Computed values

HfO2 covered by crystalline TaWN2, with 4.5 interfacial O atoms per nm²
functional: r2SCAN with HSE06 band edges
remark: a learned potential made the glass; doubtful
p-SBH: 3.442 eV

tetragonal ZnGa2Se4(001) on cubic SrN2O6(100)
functional: r2SCAN+rVV10
work of separation W_sep: 0.31 J m⁻²
shortest interatomic distance across the interface: 2.11 angstrom
dipole potential step across the interface: -0.07 eV